Calculated properties

According to MN12-SX, a Hg-for-Cd substitution (site 1 of 4) in Mg3Cd4Se2Te5 (#1) (substitution level 1/8) has a theoretical largest energy gap near the Fermi level of 1.887 eV and a theoretical energy separation between the highest filled and lowest empty states of 1.887 eV.